Simulation summary

gaseous TeO2Cl2⁻ (doublet, anion of: dichlorodioxotellurium) was studied in ωB97X-D3(BJ), where its bond angle ∠(O–Te–O) equals 106 degrees.